{"compound": "gaseous CHF2Cl", "system": "name: chlorodifluoromethane", "method": "ωB97X-D3(BJ)", "F-C-H bond angle [°]": 110}